Simulation summary

With HSE06, we obtain for RbNbSeS2 (Cc) a calculated electronic band gap of 0.8 eV.